S-substitutional Cr in freestanding ML 2H-WS2; hybrid DFT (HSE06); favored charge state with the Fermi energy at the gap centre 0.00 e; upper limit of the stable charge-state range 1 e; minimum stable charge state -1 e